MgZnTe2 [Cm] / DFT (r2SCAN) / crystal density 4.600 g/cm3 / average nearest-neighbor distance ⟨d_NN⟩ 2.687 Å / a 7.702 Å / lattice parameter b 13.33 Å / lattice parameter c 7.275 Å / conventional unit cell angle β 90.03 degrees
GaBNSb [P-6m2] / PBE+D3(BJ) / G_VRH 30.69 GPa / Young's modulus (Voigt–Reuss–Hill average) 79.29 GPa / stiffness matrix element C11 289.4 GPa / stiffness matrix element C12 114.3 GPa / stiffness matrix element C13 6.75 GPa / stiffness matrix element C33 33.72 GPa
PtSe4Ti [#10], at 4 gigapascals / rev-vdW-DF2 (remark: doubtful) / electronic DOS in a window of about ±0.2 eV centered on the Fermi energy 0.296 states/eV per atom
CoFe3Ni2 [#12], (001) plane strained biaxially by +3% / EAM (force field) / mean atomic volume 11.2 Å³ per atom
ordered Rb1.5K1.5AuO [#115] / revPBE+D3(BJ) (remark: doubtful: it includes the strain energy of another functional's geometry) / enthalpy of formation -0.73 eV/atom
NiCu [Pm-3m] / DFT-PBEsol / Fermi velocity averaged over the Fermi surface 2.166 10⁵ m/s / largest single-site spin moment (m_max) 0.197 μB / energy relative to the P4/nmm phase 72.47 meV atom⁻¹
B2 WMo [Pm-3m], -4.5% uniaxial strain along [111], other dimensions held / PET-OMAD-S (machine-learned potential) / lowest zone-center optical phonon frequency (negative if imaginary) 198.4 cm⁻¹
perovskite barium tin oxide / optB88-vdW / G_VRH 91.64 GPa / Young's modulus (Voigt–Reuss–Hill average) 217.8 GPa / stiffness matrix element C11 228.8 GPa / stiffness matrix element C12 60.27 GPa / stiffness matrix element C44 96.92 GPa / polycrystalline Poisson's ratio ν (Hill average) 0.188; vs experiment: shear modulus 99.9 GPa (cubic, ceramic, 298 K, about 95% dense), Young's modulus 244 GPa (cubic, ceramic), Poisson's ratio 0.22 (ceramic, 298 K, 95% dense, derived from measured E and G)